First-principles data

r²SCAN run on Cd3SbBr3 in Pm finished: minimum first-shell distance around Br = 2.634 angstrom, maximum first-shell bond length around bromine = 2.879 angstrom